PET-OMat-S (machine-learned potential) gives C2 Ga1 Mo4 P1 (P-6m2, no. 187) an elastic constant C44 of 118.7 GPa, a Poisson's ratio (Hill average) of 0.293, a longitudinal speed of sound in a polycrystal of 6.184 km/s, a transverse speed of sound in a polycrystal of 3.347 km/s and an elastic Debye temperature of 471.7 K.